First-principles data

Compound & Symmetry & Case & Method & Remark & Result \\
\hline
LaAg5Zn7(100) slab & C2 & 13.7 Å film & DFT-LDA & - & D(E) averaged from about 0.2 eV below to about 0.2 eV above E_F 0.482 states/eV per atom \\
BaIr2Sn2(010) slab & Fddd & 8.6 Å film & r²SCAN & - & D(E) averaged from about 0.2 eV below to about 0.2 eV above E_F 0.531 states/eV per atom \\
PtIn2(101) slab & I4/mcm & 8.5 Å film & GGA-PBEsol & - & D(E) averaged from about 0.2 eV below to about 0.2 eV above E_F 0.493 states/eV per atom \\
Mo2GeSi3 & P4mm & - & rev-vdW-DF2 & - & D(E) averaged from about 0.2 eV below to about 0.2 eV above E_F 0.098 states/eV per atom \\
Ti3Nb2Al2 & R-3m & - & AM05 & - & D(E) averaged from about 0.2 eV below to about 0.2 eV above E_F 1.181 states/eV per atom \\
YIrGa(001) slab & Pnma & 15.4 Å film & r²SCAN+SOC & - & D(E) averaged from about 0.2 eV below to about 0.2 eV above E_F 0.629 states/eV per atom \\
NpPt & Cmcm & - & DFT-LDA & - & D(E) averaged from about 0.2 eV below to about 0.2 eV above E_F 3.721 states/eV per atom; average band velocity magnitude at E_F 1.048 10⁵ m/s; near-E_F spin polarization 83.28 %; maximum local spin moment 3.255 μ_B \\
L21 TiMn2Al(110) slab & - & 6.2 Å film & GGA-PBEsol & doubtful & D(E) averaged from about 0.2 eV below to about 0.2 eV above E_F 1.133 states/eV per atom; near-E_F spin polarization -28.84 %; maximum local spin moment 2.537 μ_B \\